Computed values

Within SOGGA, a (001) slab of CaTiF<sub>6</sub> [Fm-3m] (slab thickness = 12.3 Å) (remark: doubtful: it includes the strain energy of another functional's geometry) is found to have a surface energy of 0.3 J/m2. A (001) slab of Pb<sub>3</sub>S<sub>2</sub>Br<sub>2</sub> [C2/m] (slab thickness = 7.6 Å) was studied in sX-LDA (remark: doubtful: it includes the strain energy of another functional's geometry), where its surface energy equals 0.1 J/m2. Within r2SCAN, a (11-20) slab of ZnWN<sub>2</sub> [P6<sub>3</sub>/mmc] (slab thickness = 5.8 Å) is found to have a surface energy of 2.7 J/m2. Within r2SCAN, a (001) slab of Al<sub>5</sub>S<sub>8</sub> [F-43m] (slab thickness = 14.7 Å) is found to have a surface energy of 0.2 J/m2. Within PBEsol, the (110) surface of MoAl [Fd-3m] (4.4 Å film) is found to have a surface energy of 2.3 J/m2. Within PBEsol, a (101) slab of ordered Mg<sub>0.2</sub>Zn<sub>0.8</sub>Pt [P4/mmm] (slab thickness = 8.5 Å) is found to have a surface energy of 2.0 J/m2. Within LDA, a (10-10) slab of LaAu<sub>2</sub>AgAl<sub>2</sub> [P-3m1] (slab thickness = 11.5 Å) (remark: doubtful: it includes the strain energy of another functional's geometry) is found to have a surface energy of 1.5 J/m2. The (100) surface of Mg2Zn3S5 [Imm2] (3.9 Å film) was studied in r²SCAN+D4, where its surface energy equals 0.6 J/m2. Within SevenNet-0 (machine-learned potential), a (100) slab of Sc<sub>5</sub>NO<sub>5</sub> [C2/m] (slab thickness = 4.7 Å) is found to have a surface energy of 2.0 J/m2. Within PET-OMat-S (machine-learned potential), the (110) surface of PbZrF6 [Cmme] (9.3 Å film) is found to have a surface energy of 0.3 J/m2. A (10-11) slab of PbHfO<sub>3</sub> [R-3] (slab thickness = 13.9 Å) was studied in SOGGA (remark: doubtful: it includes the strain energy of another functional's geometry), where its surface energy equals 0.9 J/m2. A (010) slab of PbCd<sub>2</sub>ZnSe<sub>4</sub> [Cm] (slab thickness = 6.4 Å) was studied in r2SCAN, where its surface energy equals 0.2 J/m2.